{"compound": "the gas-phase dissociative ionization e⁻ + LuH → Lu⁺ + H + 2 e⁻", "method": "ωB97M-V//ωB97X-D3(BJ)", "remark": "not checked against measurements", "thermodynamic threshold (T = 0 K) [eV]": 8.42}
{"compound": "HfN", "space_group": "No. 225", "system": "vacancy-assisted Al migration, substitutional on the N site, paired with V_N", "method": "optB86b-vdW on r2SCAN geometries", "remark": "not checked against measurements; activation energies built on it missed their lab check", "migration energy for three-dimensional diffusion [eV]": 2.82, "maximum saddle-point energy of the dopant-moving jumps, with the lowest dopant–vacancy pair as zero [eV]": 2.82}
{"compound": "amorphous indium gallium zinc oxide with an atomic ratio of In:Ga:Zn = 1:1:2", "system": "Zn atom (bonded to 4 O at 1.87 to 2.15 Å), pristine structure from quench run 2", "method": "LAK on r2SCAN geometries", "remark": "such values missed their lab check; a learned potential made the glass", "⁶⁷Zn C_Q [MHz]": -29.4}
{"compound": "interstitial F at the metastable form of the coincidence interface of C54 TiSi2(001) with N-terminated wurtzite AlN(000-1)", "system": "one solute in every 0.79 nm², 4:9 surface cells coincident, 0.1° twist, AlN lattice strained by 2.5% and 1.9%, axes ordered from a (shortest) to c (longest)", "method": "r2SCAN", "remark": "not checked against measurements; an idealized interface, with no sites tried inside the AlN; the clean interface may be only metastable; a lower, rearranged form on a fracture surface isn't counted; the conductor would break within itself first", "E_seg^FS, interstitial solute from bulk TiSi2 to the TiSi2 fracture surface (negative = bound) [eV]": -4.74}
{"compound": "hydrogenated amorphous silicon, with 10% H (modelled as H12Si108)", "system": "one CO molecule", "method": "PBE0-D3(BJ) on r2SCAN+rVV10 geometries", "remark": "not checked against measurements; a learned potential made the glass; for the intact gas, which may also react with the glass; may be too low, as a cell with no path isn't counted; in some cells the gas is partly an ion, which semilocal DFT favours", "median permeation barrier over 2 cells (highest point on the lowest-barrier path through the glass, relative to the free gas) [eV]": 1.76, "migration barrier from the lowest-energy site to the highest saddle point on the most favorable path through the glass, median across 2 simulation cells [eV]": 1.69}
{"compound": "beta-Ga2O3", "system": "vacancy–F defect pair (v_Ga–F_O), charge +1, spin 3/2, on the Ga site with 4 O at a mean 1.84 Å and the O site with 3 Ga at a mean 1.91 Å, about Cs symmetry, nucleus: Ga with 6 O at 1.91 to 2.06 Å, 3.42 Å from the atom with the most spin, mean of 2 alike", "method": "r2SCAN on HSE06 geometries", "remark": "the ground state is unsure", "integrated spin magnetization in the atom's Voronoi volume [electrons]": -0.007}
{"compound": "methylated amorphous SiO2 as a model for SiOCH, with 2.8 Si–CH3 nm⁻² and 1.4 OH nm⁻²", "system": "reaction APTES → C9H22NO3Si* + H* (by N-H scission, opening one of the surface's Si-O bonds; APTES = (3-aminopropyl)triethoxysilane), surface cell area 1.45 nm²", "method": "ωB97M-V//r2SCAN+rVV10", "remark": "not checked against measurements; one patch of a glass that a learned potential made; the slab may have a lower form", "final-state energy with products adsorbed, relative to reactants at infinite separation [eV]": -0.99}
{"compound": "zircon-type HfSiO4", "system": "missing O atom (v_O), charge -3, spin 1/2, about Cs symmetry, nucleus: O with 1 Si at 1.63 Å and 2 Hf at 2.12 to 2.25 Å, 3.73 Å from the atom with the most spin, mean of 2 alike", "method": "HSE06", "remark": "the state is in doubt", "¹⁷O A-tensor eigenvalue of smallest magnitude [MHz]": -5.30, "principal component of A(¹⁷O) with the second-largest magnitude [MHz]": -5.42, "largest-magnitude principal value of the ¹⁷O hyperfine tensor [MHz]": -8.73, "core-polarisation term of the isotropic ¹⁷O HFCC [MHz]": 0.65}